Simulation summary

compound & space group & system & observed & theory & remark & result \\
\hline
GeSn & R-3m & (0001) facet, hydrogen-terminated film, 7.2 Å thick & - & LDA & doubtful: it includes the strain energy of another functional's geometry & surface energy referenced to the bulk and molecular H2 0.303 J m⁻² \\
tiemannite (HgSe) & - & - & a = 6.084 Å (cubic), density = 8.25 g/cm³ (300 K) & PBE & - & lattice constant a 6.271 Å; crystal density 7.530 g cm⁻³; mean nearest-neighbour (NN) spacing 2.715 Å; shortest interatomic distance d_min 2.715 Å \\
Bi2KRbTl4 & R-3m & Sn_Bi defect, x_Sn = 12.5% & - & PBEsol & doubtful: the k-mesh, or the interpolation on it, may be too coarse & lattice constant a 5.580 Å; unit-cell parameter c 28.72 Å; ⟨d_NN⟩ (dopant site, 8-fold coordination) 3.482 Å; change in average atomic volume -0.061 % \\
In4N3P & Pmm2 & Hg_In defect (next to 4 N), x_Hg = 25% & - & PBEsol & - & theoretical gap between the highest occupied and lowest unoccupied levels 0.000 eV \\
GaAl3PAs3 & Cm & (010) surface, 6.0 Å film & - & SCAN & - & theoretical electronic band gap 0.58 eV \\
MoS2Se2W & P3m1 & neutral S_Mo defect, simulation box of 24 atoms & - & PBE & doubtful: the moment doesn't fit the electron count, so bands are partly filled on this k-mesh & total spin magnetic moment of the cell 0.552 μB; maximum site-projected spin moment 0.121 μB \\
S2SeZr & Pm & two-dimensional (2D) nanosheet, 1L nanosheet & - & LDA & doubtful & E_vac − E_VBM 5.85 eV \\
Si & - & (0 0 1) facet, hydrogen-terminated film, 10.9 Å thick & - & LDA & - & E_vac − E_VBM 5.06 eV \\